According to PET-OMat-S (machine-learned potential), AgInAsCl [I212121, orthorhombic] (-1% equibiaxial strain in (001)) has a strain energy per atom of 0.716 meV per atom and a half-trace of the in-plane stress tensor (compression negative) of -0.373 GPa.
According to DFT-r2SCAN, beta-quartz SiO2 (uniaxially strained by +1% along [0001]) has a strain energy per atom of 0.433 meV per atom and a stress along the uniaxial loading direction (positive for tension) of 1.079 GPa.
At the DFT-PBE level, an isolated sheet of GeBiSbTe4 (in-plane uniaxial ε = +1%, ⊥ shortest lattice translation) shows a strain energy per atom of 0.490 meV per atom and an in-plane uniaxial stress (+ tensile, − compressive) of 0.774 N/m.
At the DFT-r2SCAN level, ordered RuGe0.75Si0.25 [R3, rhombohedral] (+2% equibiaxial strain in (0001)) shows a strain energy per atom of 13.40 meV per atom and a half-trace of the in-plane stress tensor (compression negative) of 7.619 GPa.
According to MACE-MPA-0+D3(BJ) (machine-learned potential), Ga5AlAs6 [Cm] (-0.75% biaxial strain in the (001) plane) has a strain energy per atom of 1.288 meV per atom and a half-trace of the in-plane stress tensor (compression negative) of -1.224 GPa.
According to MACE-MPA-0 (machine-learned potential), Zn2HfSnO6 [R3, rhombohedral] (-1.6% equibiaxial strain in (10-10)) has a strain energy per atom of 4.511 meV per atom and a half-trace of the in-plane stress tensor (compression negative) of -3.833 GPa.
At the PET-OMat-S (machine-learned potential) level, Ni2Cu5 [C2/m, monoclinic] (-1% equibiaxial strain in (001)) shows a strain energy per atom of 1.595 meV per atom and a half-trace of the in-plane stress tensor (compression negative) of -2.294 GPa.
According to DFT-PBE, In2AlSbAs2 [I-4m2, tetragonal] (-2% equibiaxial strain in (001)) has a strain energy per atom of 5.549 meV per atom and a half-trace of the in-plane stress tensor (compression negative) of -1.537 GPa.
According to GFN1-xTB (tight binding), Bi3SbTe6 [Pm, monoclinic] (uniaxially strained by -1.2% along [100]) has a strain energy per atom of 0.568 meV per atom and a stress along the uniaxial loading direction (positive for tension) of -0.489 GPa.
According to DFT-PBEsol, ordered TlTa0.5Nb0.5O3 [P4/mmm, tetragonal] (uniaxially strained by +1% along [110]) has a strain energy per atom of 0.930 meV per atom and a stress along the uniaxial loading direction (positive for tension) of 2.456 GPa.
At the PET-MAD-S 1.6 (machine-learned potential) level, ordered Zr1.5Ti0.5N [Pm, monoclinic] (+2.4% equibiaxial strain in (010)) shows a strain energy per atom of 16.95 meV per atom and a half-trace of the in-plane stress tensor (compression negative) of 7.189 GPa.
At the DFT-PBE level, ordered Hf0.25Zr0.75O2 [P-4m2, tetragonal] (+0.75% equibiaxial strain in (100)) shows a strain energy per atom of 0.787 meV per atom and a half-trace of the in-plane stress tensor (compression negative) of 1.758 GPa.
According to DFT-PBEsol, ordered Ge1.5Si1.5N4 [Pm, monoclinic] (-0.5% equibiaxial strain in (100)) has a strain energy per atom of 0.803 meV per atom and a half-trace of the in-plane stress tensor (compression negative) of -2.044 GPa.
According to PBE+D3(BJ), Bi2O2Se [I4/mmm, tetragonal] (uniaxially strained by -1.6% along [001]) has a strain energy per atom of 1.758 meV per atom and a stress along the uniaxial loading direction (positive for tension) of -1.750 GPa.
According to PBEsol+D3, ordered HgS0.5Se0.5 [P-4m2, tetragonal] (+0.5% equibiaxial strain in (001)) has a strain energy per atom of 0.116 meV per atom and a half-trace of the in-plane stress tensor (compression negative) of 0.169 GPa.
According to PBE+D3(BJ), rutile SnO2 [P42/mnm, tetragonal] ([100]–[001] shear strain: +0.75%) has a strain energy per atom of 0.173 meV per atom and a τ_shear of 0.577 GPa.